{"compound": "HfO2 (amorphous, bare surface)", "system": "tetrakis(dimethylamido)hafnium adsorbed on a full inhibitor layer of aniline (bound by aniline → C6H6N* + H*; 1.7 per nm²), surface cell area 1.19 nm²", "method": "transition-state theory on ωB97M-V//r2SCAN+rVV10", "remark": "not checked against measurements; one patch of a glass that a learned potential made; with estimated vibrations", "Arrhenius activation energy of molecular desorption at 250 °C [eV]": 1.85, "base-10 logarithm of the rate constant for desorption of the intact molecule in s⁻¹ at 150 °C": 0.9, "base-10 logarithm of the rate constant for desorption of the intact molecule in s⁻¹ at 250 °C": 5.1, "base-10 logarithm of the rate constant for desorption of the intact molecule in s⁻¹ at 350 °C": 8.0}
{"compound": "methyl-terminated amorphous SiO2 with residual OH (2.8 Si-CH3 and 1.4 OH per nm²), a model of SiOCH", "system": "bis(1-dimethylamino-2-propoxo)copper adsorbed on a full inhibitor layer of (dimethylamino)trimethylsilane (bound by SiMe3(NMe2) + H* → SiC3H9* + C2H7N; 0.7 per nm²), surface cell area 1.45 nm²", "method": "transition-state theory on HSE06-D3(BJ)//r2SCAN+rVV10", "remark": "not checked against measurements; one patch of a glass that a learned potential made; the slab may have a lower form; with estimated vibrations", "Arrhenius activation energy of molecular desorption at 250 °C [eV]": 0.87, "base-10 logarithm of the rate constant for desorption of the intact molecule in s⁻¹ at 150 °C": 8.6, "base-10 logarithm of the rate constant for desorption of the intact molecule in s⁻¹ at 250 °C": 10.7, "base-10 logarithm of the rate constant for desorption of the intact molecule in s⁻¹ at 350 °C": 12.0}
{"compound": "bare Ru(0001) surface", "system": "bis(ethylcyclopentadienyl)ruthenium adsorbed on a full inhibitor layer of (3-aminopropyl)triethoxysilane (bound by APTES → SiC9H22NO3* + ½ H2; 1.3 per nm²), surface cell area 1.57 nm²", "method": "transition-state theory on rev-vdW-DF2//r2SCAN+rVV10", "remark": "not checked against measurements; with estimated vibrations", "Arrhenius activation energy of molecular desorption at 250 °C [eV]": 0.71, "base-10 logarithm of the rate constant for desorption of the intact molecule in s⁻¹ at 150 °C": 9.7, "base-10 logarithm of the rate constant for desorption of the intact molecule in s⁻¹ at 250 °C": 11.4, "base-10 logarithm of the rate constant for desorption of the intact molecule in s⁻¹ at 350 °C": 12.5}
{"compound": "bare W(110) surface", "system": "tris(cyclopentadienyl)lanthanum adsorbed on a full inhibitor layer of aniline (bound by aniline → C6H6N* + ½ H2; 2.7 per nm²), surface cell area 1.48 nm²", "method": "transition-state theory on optB88-vdW//r2SCAN+rVV10", "remark": "not checked against measurements; with estimated vibrations", "Arrhenius activation energy of molecular desorption at 250 °C [eV]": 1.50, "base-10 logarithm of the rate constant for desorption of the intact molecule in s⁻¹ at 150 °C": 1.8, "base-10 logarithm of the rate constant for desorption of the intact molecule in s⁻¹ at 250 °C": 5.2, "base-10 logarithm of the rate constant for desorption of the intact molecule in s⁻¹ at 350 °C": 7.5}